Calculated properties

Task: estimate the r2SCAN+rVV10 result for Bi<sub>Mg</sub> in magnesium zinc selenide (MgZnSe<sub>2</sub>) (P-4m2) (an ordered alloy).
Answer: number of unpaired spins in charge state +1 0.0 and number of unpaired spins in charge state 0 1

Task: estimate the r²SCAN result for Mn<sub>In</sub> in indium aluminum nitride (InAl<sub>7</sub>N<sub>8</sub>) (Cm) (an ordered alloy).
Answer: closest manganese–nitrogen distance, charge state +2 1.81 Å, manganese displacement from the lattice site in the +2 charge state 0.03 Å, closest manganese–nitrogen distance, charge state +1 1.88 Å, manganese displacement from the lattice site in the +1 charge state 0.04 Å, closest manganese–nitrogen distance, charge state 0 1.94 Å and manganese displacement from the lattice site in the 0 charge state 0.02 Å

Q: What does r2SCAN+rVV10 give for the etch step (*AsH)(*Br)2GaBr → the surface without it + GaBr3(g) (GaBr3 leaving; once the site has reacted with 3 HBr) on clean In<sub>0.5</sub>Ga<sub>0.5</sub>As(110) surface (1.46 nm² cell) (remark: the alloy is an ordered stand-in)?
A: The zero-point vibrational energy correction to the reaction energy, final state the separated products is -0.03 eV.

Task: estimate the r2SCAN+rVV10 result for polar o-HfO<sub>2</sub> co-doped on the cation sublattice with La (3.12%) and P (3.12%) (stress-free, one quasi-random Hf30LaPO64 cell, uniform polarization reversal with the polar and spacer layers swapping roles) (remark: not checked against measurements; another path to the same state is lower).
Answer: polarization reversal barrier 93.9 meV per formula unit

Task: estimate the HSE06 on r2SCAN+rVV10 geometries result for antipolar orthorhombic (Pbca) HfO<sub>2</sub> doped with 6.25 cat.% Sr, charge-compensated by oxygen vacancies on 3.12% of the O sites (clamped to the polar phase's (111) plane at +2% biaxial strain, in its own lowest orientation, one quasi-random Hf30Sr2O62 cell) (remark: not checked against measurements).
Answer: calculated bandgap (counting any defect levels) 5.73 eV

Q: What does PBE0-D3(BJ)//ωB97X-D3(BJ) give for the reactant complex of the gas-phase abstraction Pt(CH3)3Cp + CH3 → Pt(CH2)(CH3)2Cp + CH4 (doublet) (remark: not checked against measurements)?
A: The enthalpy relative to the separated reactants at 298 K is -3.4 kJ/mol.

Q: What does HSE06 on r2SCAN geometries give for a Ga atom (bonded to 4 O; 2.49 Å from the defect) at an O vacancy holding two H (charge +2; as one H on metal and a hydroxyl; the missing O was bonded to 4 Zn; nearest metals Zn at 1.9 Å, Zn at 2.0 Å, Zn at 2.4 Å, Zn at 2.7 Å and Zn at 3.5 Å) in amorphous Ga-Zn-O with Ga:Zn = 1:5 (remark: such values missed their lab check; a learned potential made the glass; the sign means little, as η is near 1)?
A: The ⁷¹Ga C_Q is 15.1 MHz.

Task: estimate the r2SCAN molecular dynamics result for a knocked-on nitrogen atom in gallium nitride (GaN) (P6<sub>3</sub>mc) (wurtzite structure, bonded to 4 Ga, 192-atom cell at 0 K, kicked about 3° off [11-20], 38° from pointing at a bonded neighbour, on a line that passes 0.2 Å from the N atom 3.2 Å ahead) (remark: may be off, as a trajectory didn't conserve energy well).
Answer: max. PKA displacement (E<sub>PKA</sub> = 14.3 eV) 2.68 Å

Task: estimate the ωB97M-V//ωB97X-D3(BJ) result for the protolysis reaction TaI<sub>5</sub>(g) + CH<sub>3</sub>CH(CH<sub>3</sub>)OH(g) → Ta(CH<sub>3</sub>CH(CH<sub>3</sub>)O)I4(g) + HI(g) (remark: this method missed its lab check on transition metals' reaction enthalpies).
Answer: Δ<sub>r</sub>H(298 K) -74.2 kJ/mol, Gibbs free energy of reaction at 100 °C and 1 bar -65.7 kJ/mol, Gibbs free energy of reaction at 200 °C and 1 bar -63.0 kJ/mol, Gibbs free energy of reaction at 300 °C and 1 bar -60.3 kJ/mol and Gibbs free energy of reaction at 400 °C and 1 bar -57.6 kJ/mol

Q: What does CCSD(T)//ωB97X-D3(BJ) give for the gas-phase dissociative electron attachment e⁻ + GaCpMe2 → GaMe2⁻ + Cp (remark: not checked against measurements)?
A: The thermochemical threshold E<sub>th</sub>(0 K) is 1.99 eV.

Q: What does LAK on r2SCAN geometries give for Bi-substituted β-Ga<sub>2</sub>O<sub>3</sub> (C2/m, Bi on Ga sites, Bi/(Bi+Ga) = 4.17 at.%, 1.6×10²¹ cm⁻³) (periodic array of neutral dopants, site beside 6 O, at the undoped r2SCAN lattice, site symmetry m, no spin-orbit coupling) (remark: not checked against measurements)?
A: The calculated mean energy of the Bi s level in the gap above the valence band edge is 1.38 eV, the calculated lower edge of the Bi s gap level relative to the VBM is 1.22 eV, the calculated Bi s in-gap band maximum above the valence-band maximum is 1.44 eV, the filling of the Bi s level in the gap is 100 % and the share on Bi of the Bi s level in the gap is 28 %.

Task: estimate the HSE06 ΔSCF on r2SCAN geometries result for an O atom (neighbours Ga at 1.87 Å (which has 4 O), Zn at 2.00 Å (4 O), In at 2.04 Å (4 O); 2.48 Å from the defect) at an O vacancy (charge +2; the missing O was bonded to 1 In, 1 Ga and 1 Zn; nearest metals In at 2.2 Å, Ga at 2.3 Å, Zn at 2.4 Å, Zn at 3.2 Å and Zn at 3.3 Å) in a-In–Ga–Zn–O with cation ratio In:Ga:Zn = 1:1:2 (remark: not checked against measurements; a learned potential made the glass; without the cell's charged background, about 0.2 eV higher per unit of positive charge).
Answer: O 1s core-level binding energy shift relative to the O average in the defect-free film 0.40 eV

Task: estimate the HSE06-D3(BJ)//r2SCAN+rVV10 result for the ligand transfer F* + CCl4 → Cl* + CFCl3, which hands Cl to a top Al atom (originally bonded to 5 F) on α-AlF3(01-12) at its fivefold site (1.92 nm² cell) (remark: not checked against measurements; the ligand ends on another atom).
Answer: overall reaction energy, separated reactants to separated products 0.07 eV and desorption energy of the gaseous reaction product 0.05 eV

Task: estimate the HSE06 ΔSCF result for an O atom (bonded to 3 Hf at 2.03 to 2.16 Å; 2.5 Å from the defect's centre; 3.4 Å into the amorphous HfO2 from the SiO2/HfO2 interface nearest the channel's upper face) at an O vacancy (charge 0; 2.7 Å into the amorphous HfO2 from the SiO2/HfO2 interface nearest the channel's upper face) in a stack of HfO2/SiO2 on Si(001) (remark: atoms' shifts narrowly missed their lab check; one small model of the interface).
Answer: O 1s BE shift vs. the same atom without the defect -0.01 eV

Task: estimate the RPBE ΔSCF on r2SCAN+rVV10 geometries result for a C atom (bonded to 2 H, N and C) of intact adsorbed (3-aminopropyl)triethoxysilane on bare Ru(0001) (coverage 0.63 per nm²) (remark: not checked against measurements).
Answer: core-level C 1s binding-energy shift (relative to C bonded to 2 H, N and C in gaseous APTES, after adding the adsorbate-free surface's work function) 0.20 eV

Q: What does RPBE//rev-vdW-DF2 give for the reaction CoH(PF<sub>3</sub>)<sub>4</sub>* → Co(PF<sub>3</sub>)<sub>4</sub>* + H* on Si-terminated CoSi<sub>2</sub>(111) precovered with 8.1 H per nm² (1.49 nm² cell) (remark: the layer has a lower arrangement that the search missed)?
A: The transition-state level on the energy profile, with the gas-phase reactant as zero is 0.76 eV and the change in transition-state energy from the clean surface, with both energies relative to the gas is -0.84 eV.